CrAsO4 in Imma by r2SCAN+U → As–O nearest-neighbor distance 1.65 Å, Cr–O nearest-neighbor distance 1.96 Å
BaU2O7 in I41/amd by r²SCAN → U–O nearest-neighbor distance 1.87 Å, Ba–O nearest-neighbor distance 2.89 Å
cubic Yb2Ti2O7 in #227 by r²SCAN → Ti–O nearest-neighbor distance 1.95 Å, Yb–O nearest-neighbor distance 2.17 Å
BaMn(CO3)F2 in P63/m by r2SCAN+U → C–O nearest-neighbor distance 1.28 Å, Mn–F nearest-neighbor distance 2.05 Å, Ba–F nearest-neighbor distance 2.87 Å
double perovskite LiSr2ReO6 in #87 by r²SCAN → Re–O nearest-neighbor distance 1.87 Å, Li–O nearest-neighbor distance 2.09 Å, Sr–O nearest-neighbor distance 2.59 Å
orthorhombic BaSnS3 in #62 by r2SCAN+rVV10 → Sn–S nearest-neighbor distance 2.45 Å, Ba–S nearest-neighbor distance 3.17 Å
BaIn2(P2O7)2 in C2/c by r²SCAN → P–O nearest-neighbor distance 1.51 Å, In–O nearest-neighbor distance 2.10 Å, Ba–O nearest-neighbor distance 2.82 Å
cubic MgZrF6 by r²SCAN → Mg–F nearest-neighbor distance 1.98 Å, Zr–F nearest-neighbor distance 2.01 Å
AgZn2BO4 in I-42m by r²SCAN → B–O nearest-neighbor distance 1.49 Å, Zn–O nearest-neighbor distance 1.99 Å, Ag–O nearest-neighbor distance 2.33 Å
BaSn2F6 in C2/c by r²SCAN → Sn–F nearest-neighbor distance 2.07 Å, Ba–F nearest-neighbor distance 2.65 Å
orthorhombic Ag2HgSnSe2S2 in #42 by r2SCAN+rVV10 → Sn–S nearest-neighbor distance 2.43 Å, Ag–S nearest-neighbor distance 2.50 Å, Sn–Se nearest-neighbor distance 2.54 Å, Hg–S nearest-neighbor distance 2.60 Å
hexagonal Sc10In3Te3 in #189 by r²SCAN → Sc–Te nearest-neighbor distance 2.87 Å, Sc–In nearest-neighbor distance 2.88 Å, shortest Sc–Sc distance 2.98 Å